Q: What does DFT-PBEsol give for Ti3MoAl8 (space group Cm)?
A: The enthalpy of formation is -0.37 eV/atom.

Task: estimate the OFR2 result for scheelite-type BaWO4 (initially I41/a).
Answer: enthalpy of formation -2.70 eV/atom
Experiment gives it a formation enthalpy of -402 kcal/mol (298 K).

Task: estimate the DFT-PBEsol result for KZnSbBr2Cl4 (space group C2).
Answer: enthalpy of formation -1.19 eV/atom

Task: estimate the vdW-DF3-opt2 result for trigonal Hf2Pt2SSe7 (space group P3m1) (remark: doubtful: it includes the strain energy of another functional's geometry).
Answer: enthalpy of formation -0.91 eV/atom

Q: What does MACE-MPA-0 (machine-learned potential) give for monoclinic CaTiN2O8 (space group C2/m)?
A: The enthalpy of formation is -1.34 eV/atom.

Task: estimate the DFT-HSE06 result for orthorhombic Fe7Co2Al3 (space group Immm) (Immm site ordering, fraction of unlike pairs = 33%) (remark: doubtful: it includes the strain energy of another functional's geometry).
Answer: enthalpy of formation -0.16 eV/atom

Q: What does DFT-HSE06 give for trigonal Mg2Ti4CN (space group P-3m1) (remark: doubtful: it includes the strain energy of another functional's geometry)?
A: The enthalpy of formation is -0.79 eV/atom.

Task: estimate the vdW-DF result for CAsF5N2OSe2 (space group P21/c).
Answer: enthalpy of formation -0.90 eV/atom